DFT results

r2SCAN+SOC predicts that the Ag2CuSbSe4(100) surface (space group I-42m, no. 121) (14.3-Å-thick slab) (remark: doubtful: it includes the strain energy of another functional's geometry) has a surface energy of 0.5 J/m².